DFT results

At the SevenNet-0 (machine-learned potential) level, a neutral He interstitial in ZrO2 (Pnma) (24-atom cell, O-rich) (remark: doubtful) shows a ΔEf of 0.04 eV. According to DFT (PBEsol), a neutral Ti vacancy in TiSiC2 (R3m) (28-atom cell, from the pure elements) has a ΔEf of 7.73 eV. According to DFT-LDA, a neutral Sn-on-Pb antisite in SnPb2SiGe4 (Amm2) (32-atom cell, from the pure elements) (remark: doubtful: it includes the strain energy of another functional's geometry) has a ΔEf of -0.24 eV. According to SevenNet-0 (machine-learned potential), neutral interstitial tellurium (Te(i)) in WTaSe3Te (P3m1) (vs. pure elements, 24 atoms/cell) (remark: doubtful: it includes the strain energy of another functional's geometry) has a ΔEf of 4.26 eV. At the r2SCAN meta-GGA level, a neutral germanium monovacancy (VGe) in GeSi5 (P-1) (24-atom simulation cell, Si-rich chemical potentials) (remark: doubtful: it includes the strain energy of another functional's geometry) shows a ΔEf of 3.31 eV. At the DFT (PBE) level, a neutral titanium monovacancy (VTi) (site 3 of 3) in Ti4GeSi7 (C2) (vs. pure elements, 24 atoms/cell) (remark: doubtful: it includes the strain energy of another functional's geometry) shows a ΔEf of 3.72 eV. At the PBE+D3 level, a neutral Cd vacancy in CdZn2O3 (P63mc) (36-atom cell, from the pure elements) (remark: doubtful: it includes the strain energy of another functional's geometry) shows a ΔEf of 4.42 eV. According to SevenNet-0 (machine-learned potential), a neutral oxygen monovacancy (VO) (site 3 of 3) in MgZn2O3 (Cmc21) (vs. pure elements, 24 atoms/cell) has a ΔEf of 5.05 eV. According to DFT (PBE), a neutral indium monovacancy (VIn) in β-InSe (32-atom simulation cell, Se-rich chemical potentials) (remark: doubtful: it includes the strain energy of another functional's geometry) has a ΔEf of 1.15 eV. According to MACE-MPA-0 (machine-learned potential), a neutral oxygen monovacancy (VO) (site 3 of 3) in orthorhombic tridymite (SiO2) (C2221) (36-atom simulation cell, O-rich chemical potentials) has a ΔEf of 5.69 eV. According to optB88-vdW, a neutral silicon monovacancy (VSi) (site 3 of 4) in SnSi4C3Ge2 (P3m1) (vs. pure elements, 30 atoms/cell) (remark: doubtful: it includes the strain energy of another functional's geometry) has a ΔEf of 2.00 eV. At the rSCAN level, a neutral magnesium monovacancy (VMg) in MgGeN2 (R-3m) (vs. pure elements, 28 atoms/cell) (remark: doubtful: it includes the strain energy of another functional's geometry) shows a ΔEf of 5.72 eV. At the r2SCAN+rVV10 level, a neutral Zr vacancy in ZrAs2 (Pnma) (24-atom cell, Zr-rich) (remark: doubtful: it includes the strain energy of another functional's geometry) shows a ΔEf of 4.68 eV. At the r2SCAN+rVV10 level, neutral interstitial tellurium (Te(i)) in SnBiSbTe4 (R3m) (vs. pure elements, 28 atoms/cell) (remark: doubtful: it includes the strain energy of another functional's geometry) shows a ΔEf of 1.94 eV. According to PET-OMat-S (machine-learned potential), a neutral hafnium monovacancy (VHf) (4-fold site) in Hf5SiN8 (F-43m) (vs. pure elements, 28 atoms/cell) has a ΔEf of 11.53 eV. At the DFT (PBEsol) level, a neutral silicon monovacancy (VSi) (site 2 of 2) in GeSi3O8 (P2/m) (vs. pure elements, 48 atoms/cell) shows a ΔEf of 14.34 eV.